a-SiO$_{2}$ surface with OH coverage of 4.1 nm⁻², etch step (*O)2Si(OH)2 + H2O(g) + H2O(g) → (*O)Si(OH)3 + *OH + H2O(g) (H2O breaking the Si-O back bond, with a second H2O as the proton's relay; once the site has reacted with 1 H2O), scission of the 1.63 Å bond at the Si with starting Si-O bonds of 1.62, 1.63, 1.63 and 1.64 Å, in-plane cell area 1.45 nm²
functional: r2SCAN+rVV10
remark: one patch of a glass that a learned potential made; one site of one small amorphous model; the surface is metastable, as it has a lower form
position of the slab's highest filled level prior to reaction, with the vacuum level set to zero: -7.89 eV
E$_{LUMO}$ (slab, before reaction, vs. vacuum): -1.90 eV
outward dipole moment of the cell at the TS relative to the unreacted surface: 0.01 e Å

otherwise Cl-covered Si(001)-2×1, reaction Si3H8(g) → Si2H5* + SiH3* (dissociative adsorption) at the two atoms of one dimer (bare Si and bare Si), 2.36 nm² cell
functional: r2SCAN+rVV10
remark: its k-points omit Γ, so the gap may be too wide
ε$_{HOMO}$ of the starting slab relative to the vacuum level: -6.06 eV
pre-reaction slab LUMO (vs. vacuum): -4.90 eV

amorphous Si$_{3}$N$_{4}$ with NH$_{2}$ and NH surface densities of 4.3 and 4.3 nm⁻², etch step (*N)2SiF2 + HF(g) + HF(g) → (*N)SiF3 + *NH + HF(g) (HF breaking the Si-N back bond, with a second HF as the proton's relay; once the site has reacted with 1 HF), fourfold-coordinated Si, initially 1.59/1.61 Å from its F neighbors and 1.73/1.75 Å from its N neighbors, 1.73 Å bond dissociates, 1.16 nm² simulation cell
functional: r2SCAN+rVV10
remark: one patch of a glass that a learned potential made; one site of one small amorphous model; the surface is metastable, as it has a lower form
position of the slab's highest filled level prior to reaction, with the vacuum level set to zero: -4.89 eV
E$_{LUMO}$ (slab, before reaction, vs. vacuum): -0.87 eV

surface-chlorinated α-Al$_{2}$O$_{3}$(0001) with terminal Cl and bridging OH coverages of 5.1 and 5.1 nm⁻², respectively, etch step *AlCl + *OH + HF(g) + HF(g) → *AlCl-F + HF(g) + H2O(g) (HF turning OH into H2O, with a second HF as the proton's relay), computational cell spanning 1.37 nm² in the surface plane
functional: r2SCAN+rVV10
position of the slab's highest filled level prior to reaction, with the vacuum level set to zero: -8.77 eV
E$_{LUMO}$ (slab, before reaction, vs. vacuum): -2.81 eV
outward dipole moment of the cell at the TS relative to the unreacted surface: -0.07 e Å

Si$_{0.5}$Ge$_{0.5}$(100)-(2×1):Cl (one Cl per dimer atom), etch step (*Ge)(*Si)GeCl2 + Cl2(g) → (*Si)GeCl3 + *GeCl (Cl2 breaking the Ge-Ge back bond; once the site has reacted with 1 Cl2), at the Ge that starts bonded to Cl at 2.18, Cl at 2.27, Si at 2.44 and Ge at 2.52 Å, whose 2.52 Å bond breaks, 1.22 nm² cell
functional: r2SCAN+rVV10
remark: includes the strain of a crowded layer; its k-points omit Γ, so the gap may be too wide; one random arrangement of the alloy
position of the slab's highest filled level prior to reaction, with the vacuum level set to zero: -6.29 eV
E$_{LUMO}$ (slab, before reaction, vs. vacuum): -4.86 eV

amorphous HfO$_{2}$ with a surface F density of 6.7 nm⁻², inhibitor layer of (dimethylamino)trimethylsilane (bound by SiMe3(NMe2) + F* → C2H6N* + SiC3H9F), 1.19 nm² slab cell, inhibitor loading 0.8 molecules/nm²
functional: r2SCAN+rVV10
remark: one patch of a glass that a learned potential made; the slab has a lower form; this layer may not form
HOMO level of the slab relative to vacuum: -6.65 eV
conduction band minimum of the slab relative to vacuum: -2.32 eV

AlN(10-10) with coadsorbed NH$_{2}$ (one on each surface Al) and H (one on each surface N), etch step *Al + *NH2 + HF(g) → *Al-F + NH3(g) (HF turning NH2 into NH3), computational cell spanning 0.93 nm² in the surface plane
functional: r2SCAN+rVV10
position of the slab's highest filled level prior to reaction, with the vacuum level set to zero: -5.28 eV
E$_{LUMO}$ (slab, before reaction, vs. vacuum): -1.13 eV
E$_{HOMO}$ of the reacted slab (E$_{vac}$ = 0, any gas product removed): -5.56 eV
position of the slab's lowest empty electronic level after the step and loss of any gaseous product (vacuum level set to zero): -1.38 eV